1. GeBiGaTe4 (space group No. 119), on the lattice of GeBiSbTe4: GGA-PBE (remark: doubtful) density of states within about 0.2 eV of the Fermi level 0.436 states/eV per atom
2. InGa2N2Bi (space group P3m1): PET-OMAD-S (machine-learned potential) (remark: without LO-TO splitting) top optical phonon 675 cm⁻¹
3. Ta3Ti2WN6 (tantalum titanium tungsten nitride) (space group No. 143), +2.4% biaxial strain in the (0001) plane: CHGNet 0.3.0 (machine-learned potential) volume 11.4 Å³ per atom
4. ordered NbS1.5Se0.5, two-dimensional (2D) nanosheet, +4.8% biaxial strain in its plane: GGA-PBEsol computed band gap 0.00 eV
5. RbLiTa2O6 (rubidium lithium tantalum oxide) (space group No. 155): GGA-PBEsol volume 12.4 Å³ per atom
6. Zn2CdO3 (zinc cadmium oxide) (space group No. 36), +2% biaxial strain in the (001) plane: GGA-PBE lattice constant a 10.44 Å, lattice constant b 6.020 Å, lattice constant c 5.298 Å, density 5.809 g/cm³, mean distance to the nearest neighbour 2.048 Å, shortest distance from O to its first shell of neighbours 2.008 Å
7. TiMo2N3 (space group P63/mmc): GGA-PBE density 7.851 g/cm³, mean distance to the nearest neighbour 2.157 Å, lattice constant a 2.859 Å, lattice constant c 16.84 Å
8. intermetallic NiCu (space group No. 129): PET-OMat-S (machine-learned potential) volume 11.2 Å³ per atom